DFT results

| Compound | Symmetry | Functional | Density of states within about 0.2 eV of the Fermi level [states/eV per atom] | Mean Fermi velocity [10⁵ m/s] |
|---|---|---|---|---|
| Cu1 In1 Ni2 | No. 123 | vdW-DF3-opt2 | 0.336 | 4.443 |